{"formula": "SiO2(101) surface (α-cristobalite) bearing 4.9 OH/nm² as single silanols", "case": "reaction O-Mn(C5H5)* + NH3 → O-Mn(NH2)* + CpH (co-reactant's ligand exchange; following O-H* + MnCp2 → O-Mn(C5H5)* + CpH; the grafted Mn is bonded to one O and one OH of the surface), periodic surface cell, 1.63 nm²", "xc": "transition-state theory on RPBE//r2SCAN+rVV10", "remark": "r2SCAN+rVV10 missed its lab check on barriers; the reference surface isn't in its lowest form", "log10 k_ads→TS (k in s⁻¹) at 400 °C": 5.1}
{"formula": "β-Si3N4(0001) with 6.0 Si-H and 6.0 NH per nm²", "case": "etch step (*N)2(*NH)SiH + HF(g) + H2O(g) → (*N)2SiHF···*NH2 + H2O(g) (HF adding across the Si-N back bond (to *NH), with H2O as the proton's relay), 1.50 nm² cell", "xc": "transition-state theory on HSE06-D3(BJ)//r2SCAN+rVV10 with a CCSD(T) cluster correction", "remark": "r2SCAN+rVV10 missed its lab check on barriers; a lower path may exist", "log10 of the elementary-step rate constant in s⁻¹ from the adsorbed state at T = 25 °C": -10.9, "log10 of the elementary-step rate constant in s⁻¹ from the adsorbed state at T = 250 °C": -1.5, "log10 of the elementary-step rate constant in s⁻¹ from the adsorbed state at T = 600 °C": 3.4}
{"formula": "otherwise H-saturated Ge(110)", "case": "reaction GeCl2(g) → GeCl2* (addition to dangling bonds; the Ge atom bridges the two sites) at two bonded surface atoms (bare Ge and bare Ge), periodic surface cell, 1.36 nm²", "xc": "transition-state theory on r2SCAN+rVV10", "remark": "this method missed its lab check on barriers; a barrierless path may exist; a lower path may exist", "log10 k_ads→TS (k in s⁻¹) at 300 °C": 10.6, "log10 k_ads→TS (k in s⁻¹) at 400 °C": 10.9, "log10 k_ads→TS (k in s⁻¹) at 500 °C": 11.1}